First-principles data

Formula & Space group & Method & Result \\
\hline
Ni$_{21}$Mg$_{2}$B$_{6}$ & Fm$\bar{3}$m & r2SCAN meta-GGA & atomic volume 9.8 Å³ per atom \\
BiPbCsI$_{6}$ & P312 & r2SCAN+rVV10 & closest Bi–I contact distance 3.09 Å; closest Pb–I contact distance 3.22 Å; closest Cs–I contact distance 3.75 Å \\
BaZrF6 & P21/c & r2SCAN meta-GGA & bulk modulus B$_{0}$ 53 GPa \\
VCoRbCl$_{6}$ & C2 & HSE06 hybrid DFT & theoretical smallest direct band-gap energy E$_{g}$,dir 3.03 eV \\
UAgNaS$_{3}$ & P2$_{1}$/m & r2SCAN meta-GGA & heat of formation -1.32 eV/atom \\
Ni$_{2}$Y$_{2}$Ge$_{3}$ & Cmcm & r2SCAN meta-GGA & real permittivity ε′ at 633 nm 8.1; dielectric loss factor ε″ at 633 nm wavelength 19 \\
UPaNa$_{2}$Se$_{4}$ & P2/m & r2SCAN+rVV10 & size of the spin moment per protactinium atom with spin-orbit interaction included 1.18 μ_B; size of the spin moment per uranium atom with spin-orbit interaction included 2.48 μ_B \\
SnFe$_{6}$V$_{5}$ & Immm & r2SCAN meta-GGA & N(E$_{F}$) with SOC 0.71 per eV per atom \\